We ran HSE06+D3(BJ) on Zr3Te5Se (space group R3) and found that its electronic DOS in a window of about ±0.2 eV centered on the Fermi energy is 0.177 states/eV per atom, its Hill-averaged shear modulus GH is 30.62 GPa, its Young's modulus (Voigt–Reuss–Hill average) is 71.89 GPa, its elastic stiffness c11 is 90.35 GPa, its elastic stiffness c12 is 14.25 GPa and its elastic stiffness c13 is 14.83 GPa.